Computed values

1. non-crystalline InGaZnO₄ formed by cooling at 270 kelvin per picosecond, In atom (bonded to 4 O; to 5 O without the defect; 2.65 Å from the defect) at an O vacancy (charge +2; the missing O was bonded to 2 In and 1 Ga; nearest metals In at 2.6 Å, In at 2.6 Å, Zn at 2.8 Å, In at 2.9 Å and Ga at 3.1 Å): LAK on r²SCAN geometries (remark: such values missed their lab check, which had only other elements; a learned potential made the glass) quadrupole coupling C_Q of ¹¹⁵In 526 MHz
2. amorphous In-Ga-Zn oxide (In:Ga:Zn = 5:1:6), In atom (bonded to 6 O at 2.12 to 2.26 Å), defect-free, quenched sample 4: r2SCAN meta-GGA (remark: such values missed their lab check, which had only other elements; a learned potential made the glass) quadrupole coupling C_Q of ¹¹⁵In -167 MHz, field-gradient asymmetry η 0.46
3. amorphous InGaZnO_x (In/Ga/Zn molar ratio 3/1/2), In atom (neighbours O at 2.08, 2.09, 2.12, 2.14, 2.26 and 2.27 Å; nearest metal In at 3.13 Å; 2.58 Å from the defect) at interstitial H (charge +1; as a hydroxyl; nearest metals In at 2.4 Å, In at 2.6 Å, In at 2.8 Å, In at 2.9 Å and In at 3.4 Å): LAK on r²SCAN geometries (remark: such values missed their lab check, which had only other elements; a learned potential made the glass) quadrupole coupling C_Q of ¹¹⁵In 139 MHz, field-gradient asymmetry η 0.49
4. amorphous InGaZnO_x (In/Ga/Zn molar ratio 2/1/1), In atom (neighbours O at 2.03, 2.04 and 2.09 Å; H at 1.75 Å; nearest metal Zn at 3.21 Å; 1.75 Å from the defect) at interstitial H (charge -1; as H on metal; nearest metals In at 1.7 Å, In at 2.1 Å, Zn at 2.5 Å, In at 3.2 Å and In at 3.4 Å): LAK on r²SCAN geometries (remark: such values missed their lab check, which had only other elements; a learned potential made the glass; usually not the lowest form at this charge; includes a lasting rearrangement of the glass) quadrupole coupling C_Q of ¹¹⁵In 195 MHz, field-gradient asymmetry η 0.49
5. amorphous InGaZnO_x (In/Ga/Zn molar ratio 5/1/3), In atom (bonded to 5 O; to 6 O without the defect; 2.44 Å from the defect) at an O vacancy (charge +2; the missing O was bonded to 4 In; nearest metals In at 2.2 Å, In at 2.4 Å, In at 2.4 Å, In at 2.4 Å and Zn at 3.6 Å): HSE06 on r²SCAN geometries (remark: such values missed their lab check, which had only other elements; a learned potential made the glass) quadrupole coupling C_Q of ¹¹⁵In -175 MHz
6. non-crystalline In₂O₃, In atom (bonded to 6 O; 3.44 Å from the defect) at interstitial H (charge -1; as H on metal; nearest metals In at 1.9 Å, In at 1.9 Å, In at 2.7 Å, In at 2.7 Å and In at 3.4 Å): HSE06 on r²SCAN geometries (remark: such values missed their lab check, which had only other elements; a learned potential made the glass; usually not the lowest form at this charge; includes a lasting rearrangement of the glass) quadrupole coupling C_Q of ¹¹⁵In -151 MHz
7. amorphous InGaZnO_x (In/Ga/Zn molar ratio 2/2/1), In atom (bonded to 6 O; 2.99 Å from the defect) at interstitial H (charge -1; as H on metal; nearest metals Ga at 1.8 Å, In at 2.0 Å, In at 2.7 Å, In at 3.0 Å and Ga at 3.0 Å): r2SCAN meta-GGA (remark: such values missed their lab check, which had only other elements; a learned potential made the glass; usually not the lowest form at this charge) quadrupole coupling C_Q of ¹¹⁵In -284 MHz, field-gradient asymmetry η 0.65
8. amorphous InGaZnO_x (In/Ga/Zn molar ratio 1/1/2), In atom (bonded to 5 O; 3.18 Å from the defect) at an O vacancy holding one H (charge +1; as H on metal; the missing O was bonded to 2 Ga and 1 Zn; nearest metals Ga at 1.7 Å, Ga at 1.9 Å, Zn at 2.0 Å, In at 3.2 Å and Zn at 3.4 Å): HSE06 on r²SCAN geometries (remark: such values missed their lab check, which had only other elements; a learned potential made the glass) quadrupole coupling C_Q of ¹¹⁵In -337 MHz